DFT results

Q: What does HSE06-D3(BJ)//r2SCAN+rVV10 with a CCSD(T) cluster correction give for the etch step (*O)Si(OH)3 + H2O(g) + NH3(g) → *OH + NH3(g) + Si(OH)4(g) (H2O breaking the last Si-O back bond, with NH3 as the proton's relay; once the site has reacted with 2 H2O) on α-cristobalite SiO2(101) with 4.9 single silanols per nm² (1.63 nm² cell) (remark: not checked against measurements)?
A: The energy of co-adsorption of both molecules prior to reaction (exothermic negative) is -1.18 eV, the E(separated products) − E(separated reactants) is 0.74 eV, the reaction energy from separated reactants to adsorbed products is -0.77 eV and the desorption energy E_des of both gas-phase products is 1.52 eV.